Simulation summary

Task: estimate the HSEsol result for RhIrMnTa (space group Pmmm, orthorhombic) (remark: doubtful: it relaxed to a cell whose proportions differ from the given one's by over 8%).
Answer: net magnetic moment μ 0.99 μ_B/atom

Task: estimate the PBEsol+D3 result for AgCuBeSiS₄ (space group I-4, tetragonal).
Answer: harmonic mean of the directional hole effective masses 0.519 m0

Q: What does DFT (PBEsol) give for Y4Sc (space group I4/m) (on the lattice of La4Sc)?
A: The out-of-plane (c-axis) ρλ product is 10.70 10⁻¹⁶ Ω m².

Task: estimate the PET-MAD-S 1.6+D3(BJ) (machine-learned potential) result for Ca₂SrF₆ (space group P-31m, trigonal).
Answer: single-crystal elastic constant C44 35.60 GPa, νH 0.323, polycrystalline longitudinal sound velocity 5.233 km/s, speed of sound (shear waves, polycrystal) 2.675 km/s and Debye temperature from elastic constants 349.3 K

Task: estimate the HSE06 hybrid DFT result for Co4Si (space group I4/m).
Answer: net magnetic moment μ 1.39 μ_B/atom

Q: What does PBEsol+DMFT give for TiY₃N₄ (space group Cmmm, orthorhombic) (on the lattice of Y3ZrN4)?
A: The maximum PM-phase persistent d-shell moment is 0.104 Bohr magnetons, the max. instantaneous d moment is 1.361 Bohr magnetons and the quasiparticle mass enhancement is 1.141.

Q: What does DFT-LDA give for aluminium monotelluride (space group R3m, rhombohedral) (at 3 GPa)?
A: The average volume per atom is 27.5 Å³ per atom.

Task: estimate the r2SCAN+rVV10 result for RuZrCl₆ (space group P31m, trigonal).
Answer: formation energy from the elements -1.61 eV atom⁻¹

Task: estimate the SevenNet-l3i5 (machine-learned potential) result for RuMoHf₂ (space group P4/mmm, tetragonal).
Answer: isotropic shear modulus μ (Hill approximation) 29.65 GPa, aggregate Young's modulus Y (VRH) 84.06 GPa, single-crystal elastic constant C11 239.4 GPa, single-crystal elastic constant C12 148.7 GPa, single-crystal elastic constant C13 132.6 GPa and single-crystal elastic constant C33 229.8 GPa

Task: estimate the WC result for L12 TiPt₃ (space group Pm-3m, cubic) (remark: doubtful).
Answer: D(E) averaged from about 0.2 eV below to about 0.2 eV above EF 0.420 states/eV per atom

Q: What does PET-OMAD-S (machine-learned potential) give for MgHgS2 (space group Pmmn)?
A: The average volume per atom is 19.0 Å³ per atom.

Q: What does PET-OMat-S (machine-learned potential) give for GaRu₂Hf (space group P4/mmm, tetragonal)?
A: The average volume per atom is 15.4 Å³ per atom.

Task: estimate the HSE06 hybrid DFT result for CuHf₂Ge (space group P4/mmm, tetragonal).
Answer: formation energy from the elements -0.31 eV atom⁻¹

Task: estimate the HSE06 hybrid DFT result for SrGeNb₂O₈ (space group C2/m, monoclinic).
Answer: computed lowest direct band-gap energy E_dir 5.788 eV

Q: What does HSE06 hybrid DFT give for In2SiO (space group R-3m)?
A: The average volume per atom is 19.0 Å³ per atom.

Task: estimate the rev-vdW-DF2 result for dipalladium silicide (space group Fm-3m, cubic).
Answer: D(E) averaged from about 0.2 eV below to about 0.2 eV above EF 0.597 states/eV per atom and average Fermi velocity 5.493 10⁵ m/s